DFT results

An O atom (of a hydroxyl; neighbours Zn at 2.09 Å (which has 4 O), Zn at 2.11 Å (4 O), In at 2.26 Å (6 O); H at 0.975 Å; 0.98 Å from the defect) at interstitial H (charge +1; as a hydroxyl; nearest metals Zn at 2.4 Å, In at 2.5 Å, Zn at 2.6 Å, Ga at 3.3 Å and Ga at 3.7 Å) in low-density amorphous structure of InGaZnO$_{4}$ at 4.75 grams per cubic centimetre (1 eV broadening, energies calibrated against the measured ZnO peak) was studied in r2SCAN with a full core hole (remark: not checked against measurements; a learned potential made the glass), where its peak cross-section of the O K-edge absorption (1st of 3 peaks) equals 1.46 Mb, its peak cross-section of the O K-edge absorption (2nd of 3 peaks) equals 1.51 Mb and its peak cross-section of the O K-edge absorption (3rd of 3 peaks) equals 0.65 Mb.
Within r2SCAN with half a core hole, an O atom (neighbours In at 2.04 Å (which has 5 O), In at 2.14 Å (6 O), In at 2.17 Å (6 O)) in amorphous In-Ga-Zn oxide (In:Ga:Zn = 10:1:1) (defect-free, quenched sample 3, rearranged to a lower form, 1 eV broadening, energy scale calibrated to ZnO's measured peak) (remark: not checked against measurements; a learned potential made the glass) is found to have a peak cross-section of the O K-edge absorption (1st of 3 peaks) of 1.13 Mb, a peak cross-section of the O K-edge absorption (2nd of 3 peaks) of 0.87 Mb and a peak cross-section of the O K-edge absorption (3rd of 3 peaks) of 0.92 Mb.
Within LAK with a full core hole on r2SCAN geometries, an O atom (neighbours Ga at 1.79 Å (which has 4 O), Ga at 1.82 Å (4 O), Zn at 2.34 Å (5 O)) in amorphous indium gallium zinc oxide with an atomic ratio of In:Ga:Zn = 1:3:6 (melt-quench model no. 2, without defects, 1 eV smearing, energy calibration from the experimental ZnO peak position) (remark: not checked against measurements; a learned potential made the glass) is found to have a peak cross-section of the O K-edge absorption (1st of 4 peaks) of 0.90 Mb, a peak cross-section of the O K-edge absorption (2nd of 4 peaks) of 0.82 Mb, a peak cross-section of the O K-edge absorption (3rd of 4 peaks) of 0.61 Mb and a peak cross-section of the O K-edge absorption (4th of 4 peaks) of 0.46 Mb.
Within LAK with a full core hole on r2SCAN geometries, the mean spectrum of 8 random O atoms in amorphous indium gallium zinc oxide with an atomic ratio of In:Ga:Zn = 5:1:3 (melt-quench model no. 1, without defects, 1 eV smearing, energy calibration from the experimental ZnO peak position) (remark: not checked against measurements; a learned potential made the glass) is found to have a peak cross-section of the O K-edge absorption (the only peak) of 0.97 Mb.
Within r2SCAN with a full core hole, an O atom (neighbours Ga at 1.84 Å (which has 4 O), Ga at 1.85 Å (4 O), Zn at 1.99 Å (4 O)) in amorphous indium gallium zinc oxide with an atomic ratio of In:Ga:Zn = 1:2:1 (melt-quench model no. 1, without defects, 1 eV smearing, energy calibration from the experimental ZnO peak position) (remark: not checked against measurements; a learned potential made the glass) is found to have a peak cross-section of the O K-edge absorption (1st of 4 peaks) of 1.25 Mb, a peak cross-section of the O K-edge absorption (2nd of 4 peaks) of 1.15 Mb, a peak cross-section of the O K-edge absorption (3rd of 4 peaks) of 0.36 Mb and a peak cross-section of the O K-edge absorption (4th of 4 peaks) of 0.39 Mb.
Within r2SCAN with a full core hole, an O atom (neighbours Ga at 1.91 Å (which has 4 O), Zn at 2.01 Å (4 O), In at 2.26 Å (5 O), In at 2.28 Å (5 O); 2.14 Å from the defect) at an O vacancy (charge +2; the missing O was bonded to 1 In, 1 Ga and 2 Zn; nearest metals Zn at 2.0 Å, Ga at 2.1 Å, In at 2.3 Å, Zn at 2.8 Å and Zn at 3.0 Å) in amorphous indium gallium zinc oxide with an atomic ratio of In:Ga:Zn = 5:1:6 (1 eV broadening, energies calibrated against the measured ZnO peak) (remark: not checked against measurements; a learned potential made the glass) is found to have a peak cross-section of the O K-edge absorption (1st of 2 peaks) of 1.12 Mb and a peak cross-section of the O K-edge absorption (2nd of 2 peaks) of 0.72 Mb.
An O atom (neighbours In at 2.11 Å (which has 6 O), In at 2.11 Å (6 O), In at 2.16 Å (6 O), In at 2.35 Å (6 O)) in a-In$_{2}$O$_{3}$ (melt-quench model no. 4, without defects, 1 eV smearing, energy calibration from the experimental ZnO peak position) was studied in LAK with a full core hole on r2SCAN geometries (remark: not checked against measurements; a learned potential made the glass), where its peak cross-section of the O K-edge absorption (1st of 2 peaks) equals 1.04 Mb and its peak cross-section of the O K-edge absorption (2nd of 2 peaks) equals 0.90 Mb.
An O atom (neighbours Ga at 1.94 Å (which has 6 O), In at 2.06 Å (6 O), In at 2.12 Å (6 O)) in amorphous In-Ga-O with In:Ga = 3:1 (melt-quench model no. 4, without defects, 1 eV smearing, energy calibration from the experimental ZnO peak position) was studied in r2SCAN with a full core hole (remark: not checked against measurements; a learned potential made the glass), where its peak cross-section of the O K-edge absorption (1st of 5 peaks) equals 0.85 Mb, its peak cross-section of the O K-edge absorption (2nd of 5 peaks) equals 0.72 Mb, its peak cross-section of the O K-edge absorption (3rd of 5 peaks) equals 0.78 Mb, its peak cross-section of the O K-edge absorption (4th of 5 peaks) equals 0.66 Mb and its peak cross-section of the O K-edge absorption (5th of 5 peaks) equals 0.45 Mb.
Within r2SCAN with a full core hole, an O atom (neighbours Ga at 1.88 Å (which has 3 O), Zn at 1.96 Å (4 O), In at 2.24 Å (5 O), Zn at 2.31 Å (4 O); 2.24 Å from the defect) at an O vacancy (charge 0; the missing O was bonded to 2 In, 1 Ga and 1 Zn; nearest metals Ga at 1.5 Å, In at 1.9 Å, Zn at 2.0 Å, In at 2.6 Å and Ga at 3.0 Å) in amorphous indium gallium zinc oxide with an atomic ratio of In:Ga:Zn = 3:1:2 (1 eV broadening, energies calibrated against the measured ZnO peak) (remark: not checked against measurements; a learned potential made the glass) is found to have a peak cross-section of the O K-edge absorption (1st of 3 peaks) of 1.02 Mb, a peak cross-section of the O K-edge absorption (2nd of 3 peaks) of 1.02 Mb and a peak cross-section of the O K-edge absorption (3rd of 3 peaks) of 0.46 Mb.
Within r2SCAN with a full core hole, an O atom (neighbours Zn at 1.94 Å (which has 4 O), Zn at 2.00 Å (4 O), In at 2.12 Å (6 O), In at 2.15 Å (6 O)) in amorphous In-Zn-O with In:Zn = 1:3 (melt-quench model no. 4, without defects, 1 eV smearing, energy calibration from the experimental ZnO peak position) (remark: not checked against measurements; a learned potential made the glass) is found to have a peak cross-section of the O K-edge absorption (1st of 2 peaks) of 1.22 Mb and a peak cross-section of the O K-edge absorption (2nd of 2 peaks) of 1.00 Mb.
Within r2SCAN with half a core hole, an O atom (neighbours Zn at 1.87 Å (which has 4 O), Zn at 1.94 Å (5 O), Zn at 2.03 Å (6 O), Ga at 2.04 Å (5 O)) in amorphous In-Ga-Zn oxide (In:Ga:Zn = 1:1:4) (defect-free, quenched sample 3, 1 eV broadening, energy scale calibrated to ZnO's measured peak) (remark: not checked against measurements; a learned potential made the glass) is found to have a peak cross-section of the O K-edge absorption (1st of 4 peaks) of 0.96 Mb, a peak cross-section of the O K-edge absorption (2nd of 4 peaks) of 1.14 Mb, a peak cross-section of the O K-edge absorption (3rd of 4 peaks) of 0.80 Mb and a peak cross-section of the O K-edge absorption (4th of 4 peaks) of 0.60 Mb.
Within r2SCAN with a full core hole, an O atom (neighbours Ga at 1.83 Å (which has 4 O), Ga at 1.87 Å (5 O), Ga at 1.96 Å (5 O)) in amorphous indium gallium zinc oxide with an atomic ratio of In:Ga:Zn = 1:3:2 (melt-quench model no. 1, without defects, 1 eV smearing, energy calibration from the experimental ZnO peak position) (remark: not checked against measurements; a learned potential made the glass) is found to have a peak cross-section of the O K-edge absorption (1st of 2 peaks) of 1.20 Mb and a peak cross-section of the O K-edge absorption (2nd of 2 peaks) of 0.89 Mb.